First-principles data

When the Bi$_{Si}$ defect in nickel monosilicide (NiSi) in Pmmn (1/16 substitution) is calculated with DFT (PBEsol), the substitution energy E$_{sub}$ is 3.6 eV.